a-Ta$_{0.9}$Si$_{0.1}$O$_{2.45}$ deposited on 1L-MoTe$_{2}$ / dielectric-dependent PBE0 (remark: a learned potential made the glass; this method failed its lab check) / calculated gate dielectric bandgap 5.788 eV
a-Y$_{0.9}$Zn$_{0.1}$O$_{1.45}$ deposited on GaN / dielectric-dependent PBE0 (remark: a learned potential made the glass) / calculated gate dielectric bandgap 5.418 eV